Computed values

We ran r²SCAN+rVV10 on hexagonal NbN(10-10)/monoclinic Al2O3(100) and found that its minimum interfacial distance is 1.95 Å and its interface dipole Δ is 0.46 eV.
We ran r²SCAN+rVV10 with HSE06 band edges on tetragonal CuInSe2(110)/chalcopyrite MgGeAs2(110) (remark: not checked against measurements) and found that its valence band discontinuity ΔE_v (positive if higher in CuInSe2) is -0.05 eV and its conduction band discontinuity ΔE_c (positive if higher in CuInSe2) is -0.82 eV.
We ran r2SCAN on RhSb on a Ge(100) substrate and found that its interfacial energy per unit area (γ_int) is 0.58 J m-2.
We ran a dielectric-dependent hybrid + SOC on the interface of La0.5Bi0.5Ga0.25In0.75O3 with Ba0.5Pb0.5Zr0.75Ti0.25O3 (substrate: La0.5Bi0.5Ga0.25In0.75O3(001)) (remark: this method failed a lab check: barrier for electrons) and found that its conduction band discontinuity ΔE_c (positive if higher in Ba0.5Pb0.5Zr0.75Ti0.25O3) is -0.449 eV.
When I-42d ZnSnP2(110) on I-42d MgSiAs2(110) is calculated with r²SCAN+rVV10 with dielectric-dependent hybrid r²SCAN band edges (remark: this method missed its lab check), the valence band discontinuity ΔE_v (positive if higher in ZnSnP2) is 0.29 eV and the conduction band discontinuity ΔE_c (positive if higher in ZnSnP2) is 0.10 eV.
We ran r²SCAN+rVV10 with HSE06 band edges on P63/mmc NiAs(10-10) on F-43m CdSe(110) (remark: this method failed a lab check: a barrier's change between two metals on one substrate) and found that its electron barrier height is 0.13 eV and its hole barrier height is 1.26 eV.
When monolayer BiOBr on TaN(100) is calculated with r²SCAN+rVV10 with HSE06 band edges (remark: this method failed a lab check: a barrier's change between two contacts, against spectra), the hole barrier height is 3.896 eV.
We ran r²SCAN+rVV10 on tetragonal AgAlSe2(103)/tetragonal CuInSe2(103), lattice match 2 and found that its work of separation (WoS) is 1.45 J m-2, its minimum distance across the interface is 2.40 Å and its interface dipole Δ is 0.57 eV.
We ran r²SCAN with HSE06 band edges on Ni2Si on a GaP(100) substrate (remark: this method failed a lab check: a barrier's change between two contacts on one III–V crystal; this method failed a lab check: a barrier's change between two nitrides or other such compounds on Si or Ge) and found that its electron barrier height is 1.27 eV and its hole barrier height is 0.97 eV.
We ran r²SCAN+rVV10 on F-43m GaP(110) on P-4m2 InGaP2(112) [zincblende (110)] and found that its work of separation (WoS) is 1.93 J m-2, its minimum distance across the interface is 2.36 Å and its interface dipole Δ is 0.11 eV.
We ran r²SCAN+rVV10 on cubic Fe(110)/cubic MgAg(110) and found that its work of interfacial separation is 2.99 J m-2, its minimum interfacial distance is 2.69 Å and its Φ(Fe) − Φ(MgAg) is 0.87 eV.
We ran r²SCAN+rVV10 with HSE06 band edges on fcc Au(111)/tetragonal Sm2O2Te(103) (remark: this method failed a lab check: a barrier's change between two metals on one substrate; 4f levels left out) and found that its electron barrier height is 1.19 eV and its hole barrier height is 0.83 eV.